DFT (PBEsol) gives Cs2Mg2CuAgSe4 [C2/m] (remark: doubtful: the cell and its end members may not have kept one structure) an enthalpy of mixing ΔH_mix from the Cmme end members CsMgCuSe₂ and CsMgAgSe₂ of -0.970 meV/atom.